compound; space group; case; theory; remark; result; lab value
clean Ru(0001) surface; -; "reaction [C5H14NSi]* + Ru(EtCp)(dmpd) → dmpd* + [C5H14NSi]Ru(EtCp)* (Ru(EtCp)(dmpd) = (2,4-dimethylpentadienyl)(ethylcyclopentadienyl)ruthenium) at a full inhibitor layer of (dimethylamino)trimethylsilane (bound by SiMe3(NMe2) → SiC5H14N* + ½ H2; 1.9 per nm²), 1.57 nm² supercell, gas pressure 10 Pa"; transition-state theory on optB88-vdW//r2SCAN+rVV10; "not checked against measurements; from a constrained structure, not a true saddle; with estimated vibrations"; log10 k_fwd (k_fwd in s⁻¹, adsorbed reactant) at 250 °C -26.7; -
the aqueous cleavage of the Ga-P bond of Ga(OH)2(H2O)-PH2 (a cluster model of GaP) by OH⁻; -; 3 further explicit waters, etchant at 1 mol/L, hydrolysis; DLPNO-CCSD(T)/CBS//B3LYP-D4 plus ωB97M-V/SMD solvation; "this method missed its lab check; includes the metal's uptake of water; the metal may hold too few waters"; "ΔG_RC relative to isolated reactants (T = 25 °C) -52.1 kJ/mol; free energy of TS1 (forming Ga-O, breaking Ga-P) relative to isolated reactants at 25 °C 42.9 kJ/mol; Gibbs energy of the intermediate relative to the separated reactants (with the bond broken and no new group other than water on the metal, 25 °C) 23.0 kJ/mol; product-complex free energy at 25 °C, referenced to the free reactants -62.0 kJ/mol"; -
the gas-phase reaction Hf(CH3)2Cp2 + Si(OH)2(OSiH3)2 → Hf(OSi(OH)(OSiH3)2)(CH3)Cp2 + CH4; -; "second reactant: a molecular model of a geminal silanol; surface modeled: silica"; PW6B95-D3(BJ)//ωB97X-D3(BJ); not checked against measurements; enthalpy of reaction at 298 K -213.0 kJ/mol; -
freestanding anatase (I41/amd) TiO₂ (110) slab with 12 cation layers; -; 1 H₂O(ads) per side per cell, cell area 25 Å²; r2SCAN+rVV10; not checked against measurements; "surface excess stress parallel to the cell edge of length 5.34 Å (positive values indicate tension) -0.97 N/m; in-plane surface stress normal to the 5.34 Å lattice vector (positive = tensile) -0.43 N/m; unsigned shear surface stress along the cell's 5.34 Å side 1.12 N/m"; -
reactant complex of the gas-phase ligand exchange SiH3N(CH3)2 + Al(CH3)3 → SiH3CH3 + Al(N(CH3)2)(CH3)2; -; singlet spin state; r2SCAN-D4//ωB97X-D3(BJ); not checked against measurements; H(298 K) − ΣH(free reactants, 298 K) -93.1 kJ/mol; -
gas-phase adduct of HfI₄ with SiH₃N(CH₃)₂ preceding ligand exchange to Hf(N(CH₃)₂)I3 and SiH₃I; -; singlet spin state; PBE0-D3(BJ)//ωB97X-D3(BJ); not checked against measurements; H(298 K) − ΣH(free reactants, 298 K) -56.6 kJ/mol; -
single zinc adatom on suspended monolayer NbS₂ (1H polytype) without defects; -; activated state for permeation through the membrane; rev-vdW-DF2; -; sheet deformation energy 4.25 eV; -
Ta(HF)NF₃* on the N-terminated ε-TaN(10-11) surface; -; -; r2SCAN+rVV10//rev-vdW-DF2; "the same calculation in rev-vdW-DF2 missed its lab check; some starts fell apart, so it may be short-lived"; formation energy taking Ta(s), HF(g), NH₃(g) and H₂(g) as the reference states -7.98 eV; -
Co substitutional at the W site of freestanding single-layer 2H-WSe₂; -; -; r2SCAN+rVV10; such values missed their lab check; "(-2/-1) level relative to the valence band maximum 1.93 eV; (-2/-1) level's depth below the conduction band minimum -0.23 eV; (-1/-2) charge transition level relative to the vacuum level -3.41 eV"; -
isolated Ar⁰–Se⁰ atom pair; -; pair energy minus the sum of the isolated-atom energies, lowest state found; scalar-relativistic CCSD(T); not checked against measurements; "pair interaction energy at an interatomic distance of 0.4 Å 2215.2 eV; pair interaction energy at an interatomic distance of 0.45 Å 1632.3 eV; pair interaction energy at an interatomic distance of 0.5 Å 1187.3 eV; pair interaction energy at an interatomic distance of 0.6 Å 657.1 eV; pair interaction energy at an interatomic distance of 0.7 Å 399.4 eV; pair interaction energy at an interatomic distance of 0.8 Å 259.6 eV"; -
C dangling bond (backed by three Si, a C adatom over a second-layer C) with N in place of the C near the interface of SiO2 on the polar faces of 4H-SiC; -; 0.4 Å into the a-SiO₂ from interface 1, (0001) Si face of 4H-SiC in contact with SiO₂; HSE06; "one site in one model; this method missed its lab check"; isotropic N-14 hyperfine coupling constant of the atom with the largest spin density, charge state +1 29.6 MHz; -
alpha-quartz SiO2; P3221; Ga on Si's site next to S on O's site, charge -1; r²SCAN; -; "Bader charge on a single O atom at 3.9 Å from the defect centre -1.64 e; Bader charge on a single O atom at 4.7 Å from the defect centre -1.63 e"; -
second transition state in the aqueous cleavage of the Si-Si bond of Si(SiH3)(OH)2-SiH3 (a cluster model of silicon) by water (helped by H3PO4); -; "3 further explicit waters, etchant at 1 mol/L, direct path with no adduct; at this point: 3 H transfers"; B3LYP-D4/C-PCM; -; "internuclear distance of the scissile Si–Si bond to the leaving group 4.098 Å; unsigned wavenumber of the imaginary mode 1022 cm^-1"; -
clean InAs(110) surface; -; "surface In atom (bonded to 3 As; 0.7 Å below the surface's top heavy atom; one of 6 alike)"; r2SCAN ΔSCF on r2SCAN+rVV10 geometries; its calibration, in a metal, may not carry over; E_B(In 3d5/2) (E_vac = 0, calibrated to one experimental line) 449.32 eV; -
gas-phase ion-pair formation e⁻ + YH(OMe)2 → Y(OMe)2⁺ + H⁻ + e⁻; -; -; ωB97M-V//ωB97X-D3(BJ); not checked against measurements; thermodynamic threshold (T = 0 K) 7.68 eV; -
isolated He⁰–Sc⁰ atom pair; -; pair energy minus the sum of the isolated-atom energies, lowest state found; scalar-relativistic PBE0; not checked against measurements; "pair interaction energy at an interatomic distance of 1.2 Å 6.937 eV; pair interaction energy at an interatomic distance of 1.3 Å 4.585 eV; pair interaction energy at an interatomic distance of 1.4 Å 3.053 eV; pair interaction energy at an interatomic distance of 1.5 Å 2.072 eV; pair interaction energy at an interatomic distance of 1.6 Å 1.451 eV; pair interaction energy at an interatomic distance of 1.8 Å 0.815 eV"; -
fluorite-type NiSi₂; -; -; rev-vdW-DF2; -; formation energy per atom -0.32 eV per atom; formation enthalpy -94.2 kJ/mol (298 K)
C₂H₅* → C₂H₄* + H* on the Si-terminated C54-TiSi₂(111) surface; -; -; optB88-vdW//rev-vdW-DF2; not checked against measurements; ΔE_r (each adsorbed species calculated separately) 0.43 eV; -
gaseous BMe2(OAc); -; name: (acetato)dimethylborane; CCSD(T)//ωB97X-D3(BJ); "not checked against measurements; the ion is at best metastable"; VDE of the anion 0.96 eV; -
breakup of the free negative ion RuBr(CO)₃⁻ into Ru(CO)₃⁻ and Br fragments; -; -; ωB97M-V//ωB97X-D3(BJ); "not checked against measurements; unsure, as CCSD(T) disagrees"; E_diss at 0 K 4.12 eV; -
gas-phase dissociative electron attachment e⁻ + ZrCl3(NEtMe) → ZrCl2(NEtMe)⁻ + Cl; -; -; ωB97M-V//ωB97X-D3(BJ); not checked against measurements; thermodynamic threshold (T = 0 K) 4.20 eV; -
OH adsorbed on the clean TiN(100) surface; -; coverage 0.86 × 10¹⁴ cm⁻², molecular state; RPBE; -; minimum O-Ti distance between adsorbate O and surface Ti 1.89 Å; -
ZrO₂ on Al₂O₃ (both amorphous); -; "Zr atom (bonded to 6 O at 1.98 to 2.23 Å; 2.8 Å from the defect's centre; 1.1 Å into the amorphous ZrO2 from the interface) at interstitial H (charge +1; at the interface) in a stack"; PBEsol ΔSCF on HSE06 geometries; "atoms' shifts narrowly missed their lab check; one small model of the interface"; "Zr 3d XPS peak shift toward higher binding energy from the average position inside the amorphous ZrO₂ before the defect is introduced 0.45 eV; initial-state part of ΔE_B(Zr 3d) w.r.t. the mean E_B of interior sites in amorphous ZrO₂ with the defect absent 0.33 eV; Zr 3d binding energy shift arising from final-state effects, relative to the average line inside the amorphous ZrO₂ in the absence of the defect 0.12 eV"; -
CH₃NCH* → CH₂NCH* + H* on the Ni/Si-terminated NiSi(010) surface (lattice parameters b < a < c); -; -; harmonic transition-state theory on RPBE//rev-vdW-DF2; -; "base-10 logarithm of the forward reaction rate constant in s⁻¹ at 200 °C 3.6; base-10 logarithm of the forward reaction rate constant in s⁻¹ at 300 °C 5.1; base-10 logarithm of the forward reaction rate constant in s⁻¹ at 400 °C 6.1; log10 of the reverse reaction rate per site in s⁻¹ at unit coverages and 300 °C 7.9"; -
periodic stack of TiO₂ and SnO₂ (100) layers sharing one rutile lattice; -; 2 and 1 cation planes in turn, stress-free, space group Pnn2, the ideal rutile cell's axes; LDA; "the same calculation in r2SCAN+rVV10 missed its lab check; the rutile cell can't hold a distortion that may lower it; functionals disagree on how polar it is; the cell is polar, so this may be a frozen ferroelectric's response; undoped rutile TiO2 comes out much too soft"; "soft TO mode frequency for E ∥ a 227 cm^-1; frequency of the b-polarised soft phonon 222 cm^-1; frequency of the soft mode polarized along c 56 cm^-1; proportion of the ionic dielectric response along a arising from the soft phonon 0.58; Δε_soft/ε_ion along b 0.64; fraction of the c-axis ionic permittivity due to the soft mode 0.93"; -
clean Mo(110) surface; -; "C atom (in C2H4; bonded to 2 H and C, and to 3 Mo of the surface) of the adsorbed product of the step Et* → CH2=CH2* + H* (earlier: Et is adsorbed alone), adsorbed at an areal density of 0.89/nm²"; r2SCAN ΔSCF on r2SCAN+rVV10 geometries; the product may have lower forms; C 1s binding energy (referenced to the Fermi level, calibrated to one measured line) 284.33 eV; -
a-InGaZnO₄ (cooling rate 3 K/ps); -; "Ga atom (bonded to 4 O; 3.83 Å from the defect) at interstitial H (charge -1; as a hydroxyl; nearest metals Ga at 2.4 Å, Zn at 2.6 Å, Ga at 2.6 Å, In at 2.7 Å and In at 2.9 Å)"; r²SCAN; "such values missed their lab check; a learned potential made the glass; metals trap two of the electrons, and in HSE06 such forms are almost never as stable as charge +1; includes a lasting rearrangement of the glass"; "⁷¹Ga quadrupole coupling constant (C_Q) 21.7 MHz; electric-field-gradient (EFG) asymmetry η 0.85"; -
elementary step Ir(CH₂CHCH₂)₃* + O* → Ir(CH₂CHCH₂)₂(CH₂CCH₂)* + OH* on Ir(211); -; -; rev-vdW-DF2; a much lower path may exist; "transition-state C–H bond length for the bond being broken 1.30 Å; forming H-O bond distance at the TS 1.40 Å; ν_imag of the transition state (magnitude, slab frozen) 1136 cm^-1; Bader charge on the adsorbate in the transition state (net) -0.72 e; ZPE difference between transition state and initial state -0.12 eV"; -
TiSi; Pnma; V_Si–H complex, H coordinated by 3 Ti, vacancy formation energy included, H referenced to H₂ gas and removed Si to elemental Si; r2SCAN+rVV10 on rescaled r2SCAN geometries; not checked against measurements; "E_sol (no ZPE) 1.94 eV; ΔE_sol (with r2SCAN ZPE correction) 1.99 eV"; -
TiF4 adsorbed on bare Rh(111); -; coverage 1.01 per nm², intact; rev-vdW-DF2; the same calculation in r2SCAN+rVV10 missed its lab check; adsorbate binding energy E_b (more negative = stronger binding) -0.36 eV; -
aqueous cleavage of the Ge-Si bond of Ge(OSiH3)2(SiH3)-SiH3 (a cluster model of SiGe under its native oxide) by F⁻; -; with 3 extra explicit water molecules and 1 M etchant, via an associative route; ωB97M-V/SMD//B3LYP-D4; "this method missed its lab check; no saddle was found, so a constrained structure stands in for it"; Gibbs free energy of the first transition state (Ge-F bond formation) relative to the separated reactants at 25 °C 43.7 kJ/mol; -
cubic diamond (C); -; Mn interstitial (Mnᵢ), defects of charge +1 at 1 × 10²⁰ cm⁻³, no scattering by free electrons or holes; r2SCAN + T-matrix and Boltzmann transport; "this method missed its lab check on dopants that give free carriers; rough, as a distortion around the defect is nearly unstable"; κ_lat at 300 K with defect-induced IFC changes alone (defect mass set to zero) 388 W/m-K; -